rev-vdW-DF2 run on Langmuir–Hinshelwood step cyclo[C(CHC)CH(O)CHCHCH](a) + O(a) → cyclo[C(CHC)CH(O)CHCCH](a) + OH(a) over Rh(100) (remark: this method missed its lab check) finished: E_TS − E_IS, with the reactants adsorbed separately as the initial state = 1.38 eV
r2SCAN+rVV10 run on initially clean rutile SnO2(110) with 4.7 adsorbed HF molecules per nm², removal of one surface atom as H2O(g), 1.29 nm² cell (remark: not checked against measurements; an upper bound; sensitive to the slab's thickness) finished: energy of removal at the most favourable site found, using surface ligands where any are needed = 3.37 eV
rev-vdW-DF2 run on clean Al(111), ordered monolayer of the thiol C10H5F17S (R-SH → RS* + ½ H2, R = 1H,1H,2H,2H-perfluorodecyl), 2.9 molecules per nm², 1 per cell (remark: not checked against measurements) finished: WF of the uncoated surface = 4.24 eV
HSE06 run on AlN, complex of nitrogen-site carbon and aluminum-site hafnium (C_N–Hf_Al), charge -1, spin 1/2, about Cs symmetry, nucleus: Al with 4 N at 1.85 to 1.90 Å, 5.32 Å from the atom with the most spin, mean of 2 alike (remark: the isotropic part lacks core polarization) finished: smallest-magnitude principal value of the ²⁷Al hyperfine tensor = 22.7 MHz, intermediate-magnitude principal component of A(²⁷Al) = 22.8 MHz, largest-magnitude principal component of A(²⁷Al) = 25.9 MHz
G0W0@ωB97X-D3(BJ)//ωB97X-D3(BJ) run on gaseous SbBr2(NH2), name: amidodibromoantimony finished: ionization energy of occupied level 1, counted from the highest, degenerate levels grouped = 9.9 eV
HSE06 run on O vacancy near the amorphous HfO2/amorphous Al2O3 interface, 5.5 Å into the amorphous HfO2 from interface 1, at a site bonded to 3 Hf (remark: one site in one model; shallow levels aren't counted; a lower structure may be missing) finished: stable charge state q at E_F = E_V (amorphous HfO2) = 2 e, stable charge state with the Fermi level at the conduction band minimum of a-HfO2 = 0.00 e
DD-PBE0 on HSE06 geometries run on wurtzite ZnO (space group P63mc), Li on Zn's site next to S on O's site, charge 0, spin 1/2, about Cs symmetry, nucleus: O with 4 Zn at 1.95 to 1.99 Å, 3.34 Å from the atom with the most spin, mean of 2 alike (remark: this charge is never the stable one) finished: isotropic hyperfine parameter a for ¹⁷O = -5.76 MHz, anisotropic ¹⁷O hyperfine coupling constant b (A∥ = a + 2b) = -6.62 MHz, electric quadrupole interaction constant eQV_zz/h of O-17 = -0.69 MHz, integrated spin magnetization in the atom's Voronoi volume = 0.038 electrons
r2SCAN with semicore states run on amorphous oxide of In and Zn in the atomic ratio 5:1, O atom (bonded to 4 In at 2.09 to 2.49 Å) (the higher in coupling of 2 such), defect-free, quenched sample 3 (remark: such values missed their lab check; a learned potential made the glass) finished: oxygen-17 quadrupolar coupling C_Q = 1.64 MHz
rev-vdW-DF2 run on H2O2(ads) on Cl-precovered Ir(111) with an Cl areal density of 7.8 × 10^14 cm⁻², 1.03 nm² cell (remark: the layer rearranges into a higher form than its reference, and a lower one may exist; the search may have missed a lower arrangement of the layer) finished: nearest-neighbour O_ads–Ir_surf distance = 2.15 Å, longest O-H bond length in the adsorbate = 1.02 Å, d_O–O of the adsorbed species = 1.46 Å
HSE06 run on O_i point defect near the interface of a-HfO2 on a-InGa3Zn2O8, 1.0 Å into the amorphous InGa3Zn2O8 from interface 2, bonded to 1 Hf + 1 In + 2 O at charge +2, bonded to 2 Hf + 1 In at charge -2 (remark: one site in one model) finished: net magnetic moment (spin only) in charge state +1 = 1 μB, minimum bond length at the O atom (O–O bond), charge state +1 = 1.291 Å, intrinsic atomic orbital charge, O atom, q = +1 = -0.20 e, largest atomic Hirshfeld spin population, on O, charge state +1 = 0.47 μB
PBE0-D3(BJ) on r2SCAN+rVV10 geometries run on non-crystalline LaAlO3, reaction Al-O + CH3OH → Al-OCH3 + H-O of one molecule with one Al-O bond, at one 1.72 Å bond picked for a low transition state, with the attacked Al bonded to 4 O, and the leaving O to 1 Al and 2 La at angles of 103° and 143° to the bond (remark: barely checked against measurements; a learned potential made the glass; other bonds change too; probably about 0.2 eV too low, to judge by coupled cluster on molecules; the search is unsure in glasses with a metal; the attacked bond doesn't fully break; a higher saddle may lie on the way) finished: TS energy (relative to the isolated molecule and bare glass) = 0.60 eV
LDA run on Sc,V-codoped polar orthorhombic HfO2 (Pca2₁) with 6.25% Sc and 6.25% V on the cation sites, stress-free, one quasi-random Hf28Sc2V2O64 cell, single domain, axis 1 the long one and 3 along the polarization as counted from fluorite (remark: not checked against measurements; uncertain, as one strain is very soft) finished: piezoelectric modulus d33 = -2.7 pm/V, piezoelectric modulus d31 = -4.7 pm/V, piezoelectric modulus d32 = -2.0 pm/V, piezoelectric modulus d15 = -4.0 pm/V, piezoelectric modulus d24 = 10.3 pm/V